Computed values

Within rev-vdW-DF2, the reaction SiHN(C(CH3)(NCH3))(CH3)* → SiN(C(CH3)(NCH3))(CH3)* + H* on Ni-terminated δ-Ni2Si(100) (axes b < a < c) (remark: the surface itself rearranges) is found to have a d(Si–H) at the transition state for the bond being cleaved of 2.64 Å, a magnitude of the imaginary frequency at the transition state in the rigid-slab approximation of 176 cm^-1, a q$_{Bader}$(ads) at the TS of 0.13 e and a ZPE correction to E$_a$,fwd of -0.05 eV.

SiH$_2$* → SiH* + H* on the Si-terminated tetragonal WSi$_2$(112) surface was studied in rev-vdW-DF2 (remark: the barrier may be too low, as DFT didn't follow the whole path), where its d(Si–H) at the transition state for the bond being cleaved equals 2.01 Å, its magnitude of the imaginary frequency at the transition state in the rigid-slab approximation equals 383 cm^-1, its q$_{Bader}$(ads) at the TS equals -0.18 e and its ZPE correction to E$_a$,fwd equals -0.06 eV.

Within rev-vdW-DF2, cyclo[C(CH$_3$)N(CH$_3$)SiHN(CH$_3$)]_ads → cyclo[C(CH$_3$)N(CH$_3$)SiN(CH$_3$)]_ads + H_ads at the iridium (111) surface is found to have a d(Si–H) at the transition state for the bond being cleaved of 1.62 Å, a magnitude of the imaginary frequency at the transition state in the rigid-slab approximation of 734 cm^-1, a q$_{Bader}$(ads) at the TS of 0.41 e and a ZPE correction to E$_a$,fwd of -0.09 eV.

Within rev-vdW-DF2, the reaction Si3H8* → SiH3SiHSiH3* + H* on Si-terminated C54-TiSi2(111) precovered with 10.3 Cl per nm² (1.36 nm² cell) (remark: the layer has a lower arrangement that the search missed; the surface itself rearranges; counts from the reactant's rearranged layer; the top may be too high, as its layer is in a higher form than the reactant's; may include a further rebuilding of the surface) is found to have a d(Si–H) at the transition state for the bond being cleaved of 1.77 Å, a magnitude of the imaginary frequency at the transition state in the rigid-slab approximation of 498 cm^-1, a q$_{Bader}$(ads) at the TS of -0.06 e and a ZPE correction to E$_a$,fwd of -0.06 eV.